Computed values

r2SCAN meta-GGA run on amorphous In-Ga-Zn-O (In:Ga:Zn = 2:2:1), Ga atom (bonded to 4 O; 3.75 Å from the defect) at interstitial H (charge +1; as a hydroxyl; nearest metals Ga at 2.2 Å, Ga at 2.5 Å, Ga at 2.7 Å, In at 2.8 Å and Ga at 3.3 Å) (remark: such values missed their lab check; a learned potential made the glass) finished: NQCC C_Q for Ga-71 = -13.2 MHz, electric field gradient asymmetry parameter = 0.18
scalar-relativistic LDA run on isolated In⁰–In⁰ atom pair, lowest electronic state found, head-on collision, vs. center-of-mass energy (remark: not checked against measurements) finished: distance of closest approach at 1 eV = 2.067 Å, distance of closest approach at 3 eV = 1.948 Å, distance of closest approach at 10 eV = 1.738 Å, distance of closest approach at 30 eV = 1.501 Å, distance of closest approach at 100 eV = 1.230 Å, distance of closest approach at 300 eV = 0.977 Å
B3LYP-D4/C-PCM run on intermediate in the aqueous oxidation of the Ga-N bond of Ga(OH)2(H2O)-NH2 (a cluster model of GaN) by H2O2, 3 further explicit waters, etchant at 1 mol/L, multistep oxidation; at this point: with the bond whole and a new group other than water on the metal finished: length of the Ga–N bond to the leaving group = 1.984 Å
scalar-relativistic Hartree-Fock run on Ba–La pair (neutral atoms, isolated), zero of energy at infinitely separated atoms, lowest electronic state obtained (remark: not checked against measurements) finished: V(r = 0.8 Å) = 819.2 eV, V(r = 0.9 Å) = 530.8 eV, V(r = 1 Å) = 359.3 eV, V(r = 1.1 Å) = 252.5 eV, V(r = 1.2 Å) = 181.8 eV, V(r = 1.3 Å) = 132.6 eV